Computed values

Task: estimate the DFT-LDA result for PtSSe (P3m1).
Answer: density of states N(E) averaged over approximately EF ± 0.4 eV 0.180 states/eV per atom

Task: estimate the rVV10 result for Nb4Si3GeTe4 (I-42m).
Answer: density of states N(E) averaged over approximately EF ± 0.4 eV 0.501 states/eV per atom, Hill shear modulus 29.19 GPa, isotropic Young's modulus in the Voigt–Reuss–Hill (VRH) scheme 74.48 GPa, elastic stiffness coefficient c11 185.6 GPa, elastic stiffness coefficient c12 22.10 GPa and elastic stiffness coefficient c13 24.69 GPa

Task: estimate the GGA-PBEsol result for Cu3HfSe3S (R3m, no. 160).
Answer: density of states N(E) averaged over approximately EF ± 0.4 eV 0.659 states/eV per atom, Hill shear modulus 17.79 GPa, isotropic Young's modulus in the Voigt–Reuss–Hill (VRH) scheme 45.83 GPa, Γ-point frequency of the computational cell's topmost phonon branch 366.4 cm^-1, energy of mixing ΔE_mix (reference states: HfCu3S4 and HfCu3Se4, both in space group P-43m) -3.534 meV per atom and Poisson's ratio (Hill) 0.288

Task: estimate the TM result for TaNb5S6 (tantalum niobium sulfide) (P-31m, no. 162) (+1% biaxial strain in the (0001) plane).
Answer: density of states N(E) averaged over approximately EF ± 0.4 eV 0.612 states/eV per atom, E_strain 2.509 meV per atom and average of the two in-plane principal stresses (tension taken as positive) 2.897 GPa

Task: estimate the PBEsol+SOC result for HfNbMoN3 (hafnium niobium molybdenum nitride) (P312, no. 149).
Answer: density of states N(E) averaged over approximately EF ± 0.4 eV 0.249 states/eV per atom

Q: What does r2SCAN+D3(BJ) give for HfZrTa2Se8 (hafnium zirconium tantalum selenide) (C2/m, no. 12)?
A: The density of states N(E) averaged over approximately EF ± 0.4 eV is 0.351 states/eV per atom, the Γ-point frequency of the computational cell's topmost phonon branch is 271.0 cm^-1 and the energy of mixing ΔE_mix (reference states: HfTaSe4 and ZrTaSe4, both in space group P-3m1) is 0.181 meV per atom.

Q: What does GGA-PBEsol give for intermetallic Nb5V3Au4 (P1, no. 1)?
A: The density of states N(E) averaged over approximately EF ± 0.4 eV is 0.953 states/eV per atom, the Hill shear modulus is 45.48 GPa, the isotropic Young's modulus in the Voigt–Reuss–Hill (VRH) scheme is 126.2 GPa, the Γ-point frequency of the computational cell's topmost phonon branch is 254.9 cm^-1, the Poisson's ratio (Hill) is 0.388 and the longitudinal wave velocity of the polycrystalline aggregate is 4.557 km/s.

Q: What does HSE give for MgAuAl (F-43m)?
A: The density of states N(E) averaged over approximately EF ± 0.4 eV is 0.340 states/eV per atom and the Γ-point frequency of the computational cell's topmost phonon branch is 273.2 cm^-1.

Task: estimate the r2SCAN+rVV10 result for InCdIr4Sr4Si2 (I4mm, no. 107).
Answer: density of states N(E) averaged over approximately EF ± 0.4 eV 0.376 states/eV per atom

Q: What does DFT-LDA give for intermetallic W2IrNi (Pmmm, no. 47)?
A: The density of states N(E) averaged over approximately EF ± 0.4 eV is 0.689 states/eV per atom.

Q: What does r²SCAN give for In5GaN5As (P3m1)?
A: The density of states N(E) averaged over approximately EF ± 0.4 eV is 0.098 states/eV per atom.

Q: What does HSE06+D3(BJ) give for SnMoVTiS8 (P2/m, no. 10)?
A: The density of states N(E) averaged over approximately EF ± 0.4 eV is 0.216 states/eV per atom, the DOS spin polarization near EF is 76.77 % and the maximum local spin moment is 1.480 Bohr magnetons.

Q: What does r2SCAN+SOC give for Ti2TaNbGe4As4 (I4mm)?
A: The density of states N(E) averaged over approximately EF ± 0.4 eV is 0.277 states/eV per atom.

Q: What does r²SCAN give for PtMn (P4/mmm) (-1.6% uniaxial strain along [001]) (remark: doubtful: the run may have ended in a false, metastable or unconverged electronic or spin state)?
A: The density of states N(E) averaged over approximately EF ± 0.4 eV is 0.325 states/eV per atom, the Γ-point frequency of the computational cell's topmost phonon branch is 220.2 cm^-1 and the maximum local spin moment is 4.109 Bohr magnetons.
When unstrained PtMn (tetragonal, P4/mmm) is measured, the ordered moment is 4.3 μB (for Mn, 290 K).

Q: What does DFT-LDA give for SrCu2O3 (strontium copper oxide) (Cmmm, no. 65) (at 15 GPa)?
A: The density of states N(E) averaged over approximately EF ± 0.4 eV is 0.286 states/eV per atom.

Task: estimate the r2SCAN+D3(BJ)-ATM+SOC result for Zr6AlGa2N3 (C2/m).
Answer: density of states N(E) averaged over approximately EF ± 0.4 eV 0.355 states/eV per atom